First-principles data

| Crystal | Space group | System | Theory | Remark | Calculated bandgap [eV] |
|---|---|---|---|---|---|
| Al6 As1 In2 N4 Sb3 | Cm, monoclinic | keeping the Ga2Al6N4Sb3As lattice | HSE06 hybrid DFT | - | 0.00 |
| BiInTe3 | R3m | - | optB86b-vdW | doubtful: the gap is so narrow that the bands may be crossed or inverted | 0.14 |
| WCr2PtC | P4/mmm | - | r²SCAN+rVV10 | - | 0.00 |
| Ti4Ru2NiAl9 | P4mm | +1% uniaxial strain along [001] | HISS | - | 0.00 |
| Zr3TaSn2 intermetallic | P-3m1, trigonal | - | HSE06 hybrid DFT | - | 0.00 |
| Cu2NiSn3 intermetallic | Cmmm, orthorhombic | - | HSE06 hybrid DFT | - | 0.00 |
| Sc2TaC2 (scandium tantalum carbide) | C2/c, monoclinic | biaxial ε∥ = -3%, (001) plane | HISS+SOC | - | 0.00 |
| C17H22B10 | P-1 | - | DD-RSH-CAM | - | 3.76 |
| Fe2Co3PtNi2 intermetallic | Pmm2, orthorhombic | - | HSE12s | doubtful: the cell isn't fully relaxed | 0.00 |
| Mg1 Pb4 S1 Se4 | I4/m, tetragonal | - | HSE06 hybrid DFT | - | 1.34 |
| S2 Sb2 Sn2 Te3 | Cm, monoclinic | biaxial ε∥ = -4.5%, (100) plane | r2SCAN meta-GGA | - | 0.00 |
| ZrNiSi3 (zirconium nickel silicide) | Cmmm, orthorhombic | under 6 GPa | r2SCAN meta-GGA | - | 0.00 |